First-principles data

## the reaction SiHOC(CF3)(CHC(CF3)(O))* → SiOC(CF3)(CHC(CF3)(O))* + H* on Ru(0001)
rev-vdW-DF2 results
remark: this method missed its lab check
activation barrier from the adsorbed reactant: 0.09 eV

## breakdown of Mo(CH2CHCHCH2)2 already adsorbed on molybdenum (110) into Mo(CH2CHCHCH2)* and CH2CHCHCH2*
rev-vdW-DF2 results
remark: this method missed its lab check; the barrier may be too low, as DFT didn't follow the whole path; the barrier may be far too high, as the path may not begin at the reactant's lowest pose
activation barrier from the adsorbed reactant: 1.11 eV

## the reaction HN(CH3)2* → CH3NHCH2* + H* on Ir(111)
RPBE//rev-vdW-DF2 results
activation barrier from the adsorbed reactant: 0.91 eV
energy of the transition state relative to the gas-phase reactant: 0.37 eV

## surface reaction cyclo[C(CHCH2)CHCHCHCH](ads) → cyclo[C(CCH2)CHCHCHCH](ads) + H(ads) on IrAl(110) with mixed Al/Ir termination
RPBE//rev-vdW-DF2 results
activation barrier from the adsorbed reactant: 1.13 eV

## formation of cyclo[CCCH2CHCHCCHCH]* and H* from cyclo[CCCH2CHCHCCH2CH]* on the Rh(111) facet
rev-vdW-DF2 results
remark: this method missed its lab check
activation barrier from the adsorbed reactant: 0.53 eV

## SiClI2* → SiI2* + Cl* on the Si-terminated NbSi2(10-12) surface
optB88-vdW//rev-vdW-DF2 results
remark: the same calculation in rev-vdW-DF2 missed its lab check
activation barrier from the adsorbed reactant: 0.36 eV

## the reaction Al(CH3)3Br* → Al(CH3)2Br* + CH3* on Al/Sc-terminated Al3Sc(111)
rev-vdW-DF2 results
remark: this method missed its lab check; an adsorbate has partly split; an earlier saddle may be higher
activation barrier from the adsorbed reactant: 0.29 eV

## the reaction SiIN(C(CH3)(NCH(CH3)2))(CH(CH3)2)* → iPr-amd* + SiI* on Ni-terminated δ-Ni2Si(100) (axes b < a < c), iPr-amd: N,N'-diisopropylacetamidinate
optB88-vdW//rev-vdW-DF2 results
remark: the same calculation in rev-vdW-DF2 missed its lab check; the surface itself rearranges; the barrier may be too low, as DFT didn't follow the whole path
activation barrier from the adsorbed reactant: 0.80 eV

## H loss from CH2NH* to give CHNH* and H* on the Si-terminated (210) facet of TiSi (axis convention b < c < a)
r2SCAN+rVV10//rev-vdW-DF2 results
remark: the same calculation in rev-vdW-DF2 missed its lab check
activation barrier from the adsorbed reactant: 0.70 eV
energy of the transition state relative to the gas-phase reactant: -1.06 eV

## the reaction AlCpI* → AlI* + (Cp)* on Al/Ni-terminated NiAl(110)
optB88-vdW//rev-vdW-DF2 results
remark: the same calculation in rev-vdW-DF2 missed its lab check; the saddle has no imaginary mode on a rigid slab
activation barrier from the adsorbed reactant: 0.77 eV

## surface reaction Mo((CH3)3CNH)(NH2)(ads) → Mo(NH2)(ads) + (CH3)3CNH(ads) on Mo/N-terminated β-Mo2N(001)
RPBE//rev-vdW-DF2 results
remark: the program warned about an electronic state
activation barrier from the adsorbed reactant: 1.24 eV

## the reaction Ti(CH3)Cl2* → Ti(CH3)Cl* + Cl* on Si-terminated C54-TiSi2(111)
rev-vdW-DF2 results
remark: this method missed its lab check; a pose that displaces a surface atom is lower
activation barrier from the adsorbed reactant: 0.30 eV

## reaction Al(hfac)(CH3)2* → Al(hfac)(CH3)* + CH3* on Al-terminated θ-CuAl2(001), hfac: hexafluoroacetylacetonate
RPBE//rev-vdW-DF2 results
remark: the barrier may be too low, as DFT didn't follow the whole path
activation barrier from the adsorbed reactant: 0.66 eV
energy of the transition state relative to the gas-phase reactant: 0.05 eV

## elementary step Ti(NH2)I4* → Ti(NH)I4* + H* at the N/Ti-terminated (100) surface of TiN
r2SCAN+rVV10//rev-vdW-DF2 results
remark: the same calculation in rev-vdW-DF2 missed its lab check
activation barrier from the adsorbed reactant: 1.24 eV

## the reaction RuCl(CO)3* → RuCl(CO)2* + CO* on Ru/Si-terminated CsCl-type RuSi(110)
optB88-vdW//rev-vdW-DF2 results
remark: the same calculation in rev-vdW-DF2 missed its lab check; the saddle has no imaginary mode on a rigid slab
activation barrier from the adsorbed reactant: 0.22 eV

## I abstraction from SiIN(C(CH3)(NCH3))(CH3)* by the Si-terminated NiSi2(111) surface to give SiN(C(CH3)(NCH3))(CH3)* and I*
RPBE//rev-vdW-DF2 results
activation barrier from the adsorbed reactant: 0.19 eV

## NH3* → NH2* + H* on the Si-terminated TaSi2(10-12) surface
RPBE//rev-vdW-DF2 results
activation barrier from the adsorbed reactant: 1.12 eV
energy of the transition state relative to the gas-phase reactant: 0.67 eV

## PtF6(ads) → PtF5(ads) + F(ads) on Si-terminated PtSi(011) (axes b < a < c)
r2SCAN+rVV10//rev-vdW-DF2 results
remark: the same calculation in rev-vdW-DF2 missed its lab check; it probably has a faster way to split; further bonds break past the saddle
activation barrier from the adsorbed reactant: 0.06 eV
energy of the transition state relative to the gas-phase reactant: -7.18 eV

## CNH(ads) → CN(ads) + H(ads) on Al-terminated γ-TiAl(110)
r2SCAN+rVV10//rev-vdW-DF2 results
remark: the same calculation in rev-vdW-DF2 missed its lab check; the slab's lower magnetic state isn't used
activation barrier from the adsorbed reactant: 1.00 eV

## elementary step CH3N(CH2)CH2CH2N(CH3)CH3* → CH3N(CH)CH2CH2N(CH3)CH3* + H* at the Al/Co-terminated (110) surface of CoAl
r2SCAN+rVV10//rev-vdW-DF2 results
remark: the same calculation in rev-vdW-DF2 missed its lab check; the slab's lower magnetic state isn't used
activation barrier from the adsorbed reactant: 0.27 eV

## Al(CH2CHCH2)Cl2* → AlCl2* + CH2CHCH2* on Al/Rh-terminated RhAl(110)
r2SCAN+rVV10//rev-vdW-DF2 results
remark: the same calculation in rev-vdW-DF2 missed its lab check
activation barrier from the adsorbed reactant: 0.25 eV
energy of the transition state relative to the gas-phase reactant: -2.61 eV

## the reaction SiH2N(CH3)2* → N(CH3)2* + SiH2* on Ni/Si-terminated NiSi(111)
rev-vdW-DF2 results
remark: this method missed its lab check
activation barrier from the adsorbed reactant: 0.64 eV

## the reaction SiF3N(CH3)2* → N(CH3)2* + SiF3* on Si-terminated hexagonal MoSi2(10-11)
RPBE//rev-vdW-DF2 results
remark: the saddle is mainly another motion than the bond's breaking; the reactant is unbound in this method, so this means little
activation barrier from the adsorbed reactant: 0.82 eV

## elementary step CHOH* + * → CH* + OH* on Si-terminated Mo5Si3(110)
RPBE//rev-vdW-DF2 results
activation barrier from the adsorbed reactant: 0.05 eV

## the reaction SiCl3CH2CHCH2* → CH2CHCH2* + SiCl3* on Si-terminated MnP-type RhSi(011) (axes b < a < c)
rev-vdW-DF2 results
remark: this method missed its lab check
activation barrier from the adsorbed reactant: 1.27 eV
energy of the transition state relative to the gas-phase reactant: 0.18 eV

## Hf(HI)(NH)* → Hf(NH)* + HI* on Hf/N-terminated HfN(100)
RPBE//rev-vdW-DF2 results
remark: the program warned about an electronic state; freeing the products takes more than this barrier; a reactant or product has no intact minimum; further bonds break past the saddle
activation barrier from the adsorbed reactant: 0.46 eV

## CH3NH* → CH3N* + H* on the Al-terminated Al3Ta(110) surface
RPBE//rev-vdW-DF2 results
activation barrier from the adsorbed reactant: 1.44 eV

## the reaction SiH2F* → SiH2* + F* on Si/Ti-terminated Ti5Si3(0001)
r2SCAN+rVV10//rev-vdW-DF2 results
remark: the same calculation in rev-vdW-DF2 missed its lab check; run without spin, with rev-vdW-DF2's change with spin added; the program warned about an electronic state; the barrier may be too low, as DFT didn't follow the whole path
activation barrier from the adsorbed reactant: 0.50 eV

## SiClCH2CHCH2* → SiCH2CHCH2* + Cl* on the Si-terminated CoSi2(111) surface
rev-vdW-DF2 results
remark: this method missed its lab check; the saddle has no imaginary mode on a rigid slab
activation barrier from the adsorbed reactant: 0.91 eV